Computed values

crystal; symmetry; system; method; remark; result; experiment
LaBiAl₂O₆; P4/mmm; -; LAK; -; electron effective mass 0.46 m_e; -
Fe₃Co₃Ni₂; Pmmm; -; EAM (force field); without LO-TO splitting; highest zone-center phonon 307 cm-1; -
Ga₃PSb₂; P3m1; -; PBE+rVV10L; -; volume 26.4 Å³/atom; -
Sn₅S₉Se; -; two-dimensional (2D) nanosheet; DFT-PBEsol; doubtful; ionization potential 6.37 eV; -
SrPbTi₂O₆; Amm2; -; DFT-PBEsol; -; formation energy -2.84 eV/atom; -
CoGe; R-3m; +0.5% biaxial strain in the (11-20) plane; DFT-PBEsol; -; "lattice constant c 11.03 Å; density 8.821 g/cm³; mean distance to the nearest neighbour 2.441 Å; shortest distance from Ge to its first shell of neighbours 2.441 Å; longest distance from Ge to its first shell of neighbours 2.449 Å; strain normal to the (11-20) plane -0.564 %"; unstrained CoGe (Ni3Sn4 type, C2/m): density = 8.24 g/cm³ (pycnometric)
Fe₂NiP₂O₈; P2₁/c; -; DFT-r2SCAN; -; magnetic moment 0.00 μB/atom; -
BiPSeTe₂; -; two-dimensional (2D) nanosheet; DFT-PBE; -; "mean distance to the nearest neighbour 2.877 Å; height between the outermost atoms 6.873 Å; lattice constant a 4.075 Å; mean distance from the P site to its 6 nearest neighbours 2.788 Å"; -